DFT results

At the r2SCAN meta-GGA level, ZrNbCu₂Sn₄ (space group P4mm, #99) shows a nearest neighbours (Cu–Sn) of 2.60 Å, a nearest neighbours (Sn–Sn) of 2.89 Å, a nearest neighbours (Nb–Sn) of 2.98 Å and a nearest neighbours (Zr–Sn) of 2.99 Å.
At the r2SCAN+rVV10 level, C₁₃H₂₁Cl₂FN₂Pd (space group P1̄, #2) shows a nearest neighbours (H–C) of 1.08 Å, a nearest neighbours (C–C) of 1.39 Å, a nearest neighbours (N–C) of 1.47 Å, a nearest neighbours (C–Cl) of 1.78 Å, a nearest neighbours (H–F) of 1.89 Å and a nearest neighbours (Pd–C) of 1.90 Å.
According to r2SCAN meta-GGA, BaMg₂Sn₂ (space group P4/nmm, #129) has a nearest neighbours (Mg–Sn) of 2.81 Å and a nearest neighbours (Ba–Mg) of 3.73 Å.
According to r2SCAN meta-GGA, neodymium gallium garnet (Nd₃Ga₅O₁₂) has a nearest neighbours (Ga–O) of 1.86 Å and a nearest neighbours (Nd–O) of 2.42 Å.
At the r2SCAN+U level, K₂NaUBr₆ (space group P2₁/c, #14) shows a nearest neighbours (U–Br) of 2.92 Å, a nearest neighbours (Na–Br) of 2.95 Å and a nearest neighbours (K–Br) of 3.30 Å.
According to r2SCAN meta-GGA, FeCoGaAl (space group I4̄m2, #119) has a nearest neighbours (Co–Ga) of 2.51 Å, a nearest neighbours (Fe–Al) of 2.51 Å and a nearest neighbours (Fe–Ga) of 2.51 Å.
According to r2SCAN+rVV10, C₁₇H₁₅BrF₃NO₃ (space group P2₁, #4) has a nearest neighbours (H–O) of 0.97 Å, a nearest neighbours (C–H) of 1.08 Å, a nearest neighbours (O–N) of 1.22 Å, a nearest neighbours (C–F) of 1.34 Å, a nearest neighbours (C–C) of 1.39 Å and a nearest neighbours (C–Br) of 1.90 Å.
According to r2SCAN meta-GGA, CrIrPt₂ (space group P4/mmm, #123) has a nearest neighbours (Cr–Ir) of 2.72 Å and a nearest neighbours (Pt–Pt) of 2.72 Å.
According to r2SCAN meta-GGA, TiVCrMn (space group P4mm, #99) has a nearest neighbours (V–Cr) of 2.56 Å, a nearest neighbours (V–Mn) of 2.57 Å and a nearest neighbours (Ti–Cr) of 2.67 Å.
At the r2SCAN meta-GGA level, LaMg₅In₇ (space group Imm2, #44) shows a nearest neighbours (Mg–In) of 2.96 Å, a nearest neighbours (In–In) of 2.98 Å and a nearest neighbours (La–In) of 3.43 Å.
At the r2SCAN meta-GGA level, CrFeAlB2 (space group Amm2) shows a nearest neighbours (B–B) of 1.74 Å, a nearest neighbours (Cr–B) of 2.14 Å, a nearest neighbours (Fe–B) of 2.15 Å and a nearest neighbours (Al–B) of 2.24 Å.
According to r2SCAN+rVV10, RbCaBiI₆ (space group P312, #149) has a nearest neighbours (Bi–I) of 3.09 Å, a nearest neighbours (Ca–I) of 3.12 Å and a nearest neighbours (Rb–I) of 3.58 Å.
According to r2SCAN meta-GGA, Hf₄MnCo₃ (space group Pmmm, #47) has a nearest neighbours (Hf–Mn) of 2.70 Å and a nearest neighbours (Hf–Co) of 2.73 Å.
At the r2SCAN+U+rVV10 level, WTe₂Cl₆ (space group P2₁/c, #14) shows a nearest neighbours (W–Cl) of 2.28 Å and a nearest neighbours (Te–Te) of 2.70 Å.
At the r2SCAN+rVV10 level, Ta3NbTe8 (space group R-3m) shows a nearest neighbours (Ta–Te) of 2.79 Å and a nearest neighbours (Nb–Te) of 2.80 Å.
At the r2SCAN meta-GGA level, Ca₅AgAu₄ (space group P4/mmm, #123) shows a nearest neighbours (Ca–Au) of 3.10 Å and a nearest neighbours (Ca–Ag) of 3.20 Å.